Calculated properties

When YZn2GaAl (space group Imm2, #44) is calculated with PBEsol, the lowest zone-center optical phonon frequency (negative if imaginary) is 95.38 1/cm, the λ is 0.182 and the electronic mean free path at T = 300 K is 19.70 nm.

We ran r2SCAN on LaCuOS (space group P4/nmm) and found that its VRH shear modulus G is 44.18 GPa, its VRH Young's modulus is 114.0 GPa, its C11 is 183.6 GPa, its C12 is 50.40 GPa and its C13 is 61.53 GPa.

When Mg5Cu3 (space group Cmmm) is calculated with HSE06, the calculated VBM–CBM gap is 0.00 eV.

When CdIn2SnAs4 (space group I-42m) is calculated with PET-OMAD-S (machine-learned potential), the bulk modulus B is 54 GPa.

We ran r2SCAN on BaAu2SnS2Se2 (space group C2, #5) and found that its me* is 0.40 m_0.

When Li2CoSnS4 (space group I-42m) is calculated with AM05, the net magnetization is 0.38 μ_B/atom.

We ran vdW-DF on BaCu2BP (space group I4mm) and found that its formation enthalpy is -0.17 eV atom⁻¹.

We ran PBEsol on W2B (space group I4/mcm) (+4.5% uniaxial strain along [100]) and found that its D(E) averaged from about 0.2 eV below to about 0.2 eV above EF is 0.577 states/eV per atom, its total energy per atom referenced to zero strain is 30.11 meV atom⁻¹ and its uniaxial normal stress (compression negative) is 16.92 GPa.